Computed values

Ca₃(SeO₄)(TeO₃)₂ (space group P2₁, monoclinic); r²SCAN; VB1–VB2 splitting 0.16 eV
KLa₅S₈ (space group I4̄, tetragonal); r²SCAN; VB1–VB2 splitting 0.00 eV
scandium tellurite (Sc₂(TeO₃)₃) (space group P2₁/c, monoclinic); r²SCAN; VB1–VB2 splitting 0.00 eV
LiAgSnCl4 (space group Imma); r2SCAN+rVV10; VB1–VB2 splitting 0.00 eV